formula	case	functional	remark	result
clean cubic TaN(100) in a distorted geometry	surface Ta atom (bonded to 5 N, and to 2 C of the adsorbate; 0.6 Å below the adsorbate-free surface's top heavy atom) beside intact adsorbed MgCp2, coverage 0.65 per nm²	RPBE ΔSCF on r2SCAN+rVV10 geometries	its lab check passed, but had no case like this; the thin slab distorts; the surface is metastable, as it has a lower form; partly dissociated, with a bond stretched by over 18%; the slab is probably too thin, so it may be 0.4 eV off; its calibration, in a metal, may not carry over	Ta 4f7/2 BE (vs. EF, one-point calibration to experiment) 23.79 eV
bare Pnma-NiSi(010) (shortest cell edge along b)	Ta atom (in F4Ta; bonded to 4 F, and to Si of the surface) of reacted TaF5 (split into F4Ta (on Si) and F (on Si)), coverage 0.89 per nm²	PBEsol ΔSCF on r2SCAN+rVV10 geometries	its lab check passed, but had no case like this; the thin slab distorts; the surface is metastable, as it has a lower form; its calibration, in a metal, may not carry over; other products may be lower; less sure for a transition metal in a compound	Ta 4f7/2 BE (vs. EF, one-point calibration to experiment) 25.08 eV
W(110) (clean surface)	Ta atom (bonded to 5 N, and to 3 W of the surface) of intact adsorbed Ta(NMe2)5, coverage 0.88 per nm²	r2SCAN ΔSCF on r2SCAN+rVV10 geometries	its lab check passed, but had no case like this; partly dissociated, with a bond stretched by over 18%; its calibration, in a metal, may not carry over; at best metastable, as a reacted form is lower; less sure for a transition metal in a compound	Ta 4f7/2 BE (vs. EF, one-point calibration to experiment) 23.90 eV
(101) surface of α-cristobalite SiO2 with a single-silanol density of 4.9 nm⁻²	Ta atom (in C6H20N4Ta; bonded to 4 N, and to O of the surface) of the adsorbed product of the step O-Ta(NMe2)4* + NH3 → O-Ta(NH2)(NMe2)3* + HNMe2 (earlier: Ta(NMe2)5 binds at O-H and loses NMe2 as HNMe2), coverage 0.61 per nm²	PBEsol ΔSCF on r2SCAN+rVV10 geometries	its lab check passed, but had no case like this; its calibration, in a metal, may not carry over; the product may have lower forms; less sure for a transition metal in a compound	Ta 4f7/2 core-level binding energy (CLBE, from the surface's pre-adsorption vacuum level, aligned to one measured peak) 30.16 eV
Ta(110) (clean surface)	surface Ta atom (bonded to H and 10 Ta; level with the adsorbate-free surface's top heavy atom; one of 2 alike) beside the adsorbed product of the step SiH4 → SiH3* + H*, coverage 0.81 per nm²	RPBE ΔSCF on r2SCAN+rVV10 geometries	its lab check passed, but had no case like this; the product may have lower forms	Ta 4f7/2 BE (vs. EF, one-point calibration to experiment) 21.87 eV; Ta 4f7/2 BE shift from the substrate signal 0.30 eV
Mo(110) (clean surface)	Ta atom (bonded to 4 N, and to Mo of the surface) of intact adsorbed Ta(NtBu)(NEt2)3, coverage 0.65 per nm²	PBEsol ΔSCF on r2SCAN+rVV10 geometries	its lab check passed, but had no case like this; its calibration, in a metal, may not carry over; less sure for a transition metal in a compound	Ta 4f7/2 BE (vs. EF, one-point calibration to experiment) 23.17 eV
fluorinated wurtzite ZnO(10-10), with 11.9 F per nm²	Ta atom (in Cl4Ta; bonded to 4 Cl, and to O and F of the surface) of reacted TaCl5 (split into Cl4Ta (on F, O and Zn) and Cl (on Zn)), coverage 0.75 per nm²	HSE06 ΔSCF on r2SCAN+rVV10 geometries	its lab check passed, but had no case like this; the surface is metastable, as it has a lower form; its calibration, in a metal, may not carry over; other products may be lower; less sure, as electrons probably drifted into a level that the hole pulls down; functionals disagree widely; less sure for a transition metal in a compound	Ta 4f7/2 core-level binding energy (CLBE, from the surface's pre-adsorption vacuum level, aligned to one measured peak) 34.16 eV
non-crystalline InGaZnO4 carrying 6.9 OH per nm² of surface	Ta atom (in C6H18N3Ta; bonded to 3 N, and to 2 O of the surface) of the adsorbed product of the step O-H* + O-Ta(NMe2)4* → (O)2Ta(NMe2)3* + HNMe2 (earlier: Ta(NMe2)5 binds at O-H and loses NMe2 as HNMe2), coverage 0.86 per nm²	HSE06 ΔSCF on r2SCAN+rVV10 geometries	its lab check passed, but had no case like this; one small patch, and a learned potential made the glass; the surface is metastable, as it has a lower form; its calibration, in a metal, may not carry over; the product may have lower forms; less sure for a transition metal in a compound	Ta 4f7/2 core-level binding energy (CLBE, from the surface's pre-adsorption vacuum level, aligned to one measured peak) 30.37 eV